Crystal & Symmetry & Case & Functional & Remark & Result \\
\hline
MnLa2Ba & No. 160 & - & GGA-PBEsol & - & mean atomic volume 34.5 A^3/atom \\
Pt2ScYMg & No. 119 & +1.5% biaxial strain in the (001) plane & PET-OMat-S (machine-learned potential) & without LO-TO splitting & ω_max(Γ) 322 cm-1 \\
ordered ReSSe0.5Te0.5 & No. 156 & - & rVV10 & - & DOS near E_F (about ±0.2 eV) 0.747 states/eV per atom; VRH shear modulus G 24.11 GPa; aggregate Young's modulus Y (VRH) 62.68 GPa; stiffness matrix element C11 141.2 GPa; stiffness matrix element C12 16.94 GPa; stiffness matrix element C13 31.90 GPa \\
YAg2Sr & No. 225 & - & GGA-PBEsol & - & stiffness matrix element C44 23.96 GPa; ħω_p (directional average) 5.317 eV; ρ_0λ averaged over transport directions 10.30 10⁻¹⁶ Ω m²; polycrystalline Poisson's ratio ν (Hill average) 0.319; longitudinal wave speed c_L in a polycrystal 3.548 km s⁻¹; polycrystalline transverse sound velocity 1.828 km s⁻¹ \\
GaNiTi & No. 189 & - & r²SCAN & without LO-TO splitting & ω_max(Γ) 273 cm-1 \\
ordered GaTe0.75Se0.25 & No. 156 & +2.25% shear strain between [0001] and [11-20] & r²SCAN+D3(BJ) & - & theoretical band-gap energy 0.75 eV \\
PtO2F & C2221 & - & rVV10+U & - & DOS near E_F (about ±0.2 eV) 0.739 states/eV per atom \\
CoRhP & No. 216 & - & GGA-PBEsol & - & E_form -0.69 eV per atom \\
Ir5Nb & No. 65 & - & rev-vdW-DF2+SOC & - & DOS near E_F (about ±0.2 eV) 0.624 states/eV per atom \\
ordered YCuGe0.5Sn0.5 & No. 156 & - & SCAN & - & E_form -0.75 eV per atom \\
ordered GaP0.4As0.4Sb0.2 & No. 44 & on the lattice of Al5P2As2Sb & r²SCAN & - & theoretical direct gap E_g,dir 0.800 eV \\
Fe3MnCo4 & No. 229 & - & HSE06 & - & polycrystalline Poisson's ratio ν (Hill average) 0.193; longitudinal wave speed c_L in a polycrystal 6.334 km s⁻¹; polycrystalline transverse sound velocity 3.908 km s⁻¹; θ_D from elastic constants 563.2 K \\
BiRh4Mn4Sb3 & No. 215 & - & SevenNet-l3i5 (machine-learned potential) & - & bulk modulus B 93 GPa \\
CuAg & No. 221 & - & HISS & - & mean atomic volume 15.0 A^3/atom \\
1T-HfS2 & - & +3% uniaxial strain along [1-100] & PBEsol on HSE06 bands + spin-orbit coupling & doubtful & directionally averaged electron mobility at 300 K 28.10 cm²/(V s); longitudinal electron mobility (parallel to stress, 300 K) 16.12 cm²/(V s); mean electron mobility transverse to the applied stress at 300 K 34.09 cm²/(V s); μ_h (300 K, directional average) 20.59 cm²/(V s); μ_p (∥ stress, 300 K) 8.980 cm²/(V s); 300 K mobility of holes averaged over directions perpendicular to the stress 26.40 cm²/(V s) \\
Cs2PtCl2Br2 & Pmm2 & -3% biaxial strain in the (001) plane & r²SCAN & - & minimum optical phonon frequency ω_min at the Γ point (imaginary modes negative) 51.19 cm-1; mean electronic dielectric constant ε_∞ 2.727; directionally averaged long-wavelength refractive index 1.651 \\
Au4AgCa2Sb3 & No. 115 & - & PET-MAD-S 1.6 (machine-learned potential) & - & bulk modulus B 69 GPa \\
AlZnTi6 & No. 200 & - & PBEsol+DMFT & - & largest paramagnetic-state d-shell local moment at long times 0.224 μB; largest instantaneous d-shell moment m_inst 1.688 μB; QP mass enhancement 1.240 \\
AuYF6 & No. 148 & - & SevenNet-l3i5 (machine-learned potential) & doubtful: it relaxed to a cell whose proportions differ from the given one's by over 8% & minimum optical phonon frequency ω_min at the Γ point (imaginary modes negative) -163.3 cm-1 \\
FeRbSe2 & No. 15 & +0.8% biaxial strain in the (010) plane & HSE12s & - & net magnetization 0.00 μ_B/atom \\
TiNiSi2 & P4/nmm & - & HSE06 & doubtful: it includes the strain energy of another functional's geometry & E_form -0.60 eV per atom \\
ordered Hg0.25Mg0.75S & No. 160 & - & GGA-PBEsol & - & electron effective mass m* 0.18 m₀ \\
AgCd3Ca8 & No. 89 & - & GGA-PBEsol & - & DOS near E_F (about ±0.4 eV) 0.866 states/eV per atom; VRH shear modulus G 11.00 GPa; aggregate Young's modulus Y (VRH) 29.25 GPa; stiffness matrix element C11 40.96 GPa; stiffness matrix element C12 25.46 GPa; stiffness matrix element C13 22.42 GPa \\
ordered TiW0.5Mo0.5SSe3 & No. 25 & +2% biaxial strain in the (010) plane & rVV10 & - & DOS near E_F (about ±0.4 eV) 0.605 states/eV per atom; strain-induced change in total energy 8.897 meV per atom; mean biaxial stress (tension positive) 3.257 GPa \\